Computed values

Compound & Space group & Theory & Remark & Calculated electronic band gap [eV] \\
\hline
ZrSnSSe3 & Cm, monoclinic & rVV10 & doubtful: it relaxed to a cell whose proportions differ from the given one's by over 8% & 0.40 \\